Computed values

Compound & Symmetry & Case & experimental value & Functional & Result \\
\hline
rhombohedral Li$_4$ScH$_3$O$_2$ & R-3m & - & - & the Bethe-Salpeter equation (on r2SCAN's bands) & E$_b$^BSE (lowest singlet exciton) 0.417 eV; singlet–triplet energy gap ΔE$_{ST}$ 6.9 meV \\
KInTe2 & I-4m2 & - & - & r2SCAN+rVV10 & formation energy from the elements -0.82 eV/atom \\
orthorhombic BaAuSnBi & Cmcm & - & - & r²SCAN & magnetization M 0.00 Bohr magnetons per atom \\
hexagonal ZrMoC$_2$ & P6$_3$/mmc & - & - & r²SCAN & magnetization M 0.00 Bohr magnetons per atom \\
trigonal KMoAsO$_6$ & P312 & - & - & r²SCAN & theoretical band gap 1.87 eV \\
tetragonal BaMnZnP$_2$ & I-4m2 & - & - & r²SCAN & theoretical band gap 0.29 eV \\
γ′-gallium selenide & R-3m & gap: HSE06, wavelength: 589, thickness: 500 & - & r²SCAN & theoretical Kane energy at the minimum direct band gap 2.65 eV \\
trigonal Ca$_2$Zr$_2$S$_5$ & P-3m1 & - & - & r²SCAN & formation energy from the elements -2.00 eV/atom \\
tetragonal ScMgZr$_2$ & P4mm & - & - & r²SCAN & volumetric mass density 4.48 g/cm3; E$_{coh}$ 4.27 eV/atom; DOS at the Fermi level 1.106 per eV per atom \\
tetragonal copper cadmium germanium selenide & - & - & - & HSE & magnetization M 0.00 Bohr magnetons per atom \\
hexagonal NbReSi & P-62m & - & - & r²SCAN & volumetric mass density 11.45 g/cm3; energy relative to the most stable decomposition products 9 meV/atom; E$_{coh}$ 6.78 eV/atom; DOS at the Fermi level 0.70 per eV per atom \\
monoclinic Li$_2$ZnGeSe$_4$ & Pc & - & density = 4.193 g/cm³ (monoclinic, calculated from X-ray cell) & r2SCAN+rVV10 & volumetric mass density 4.21 g/cm3; E$_{coh}$ 3.37 eV/atom \\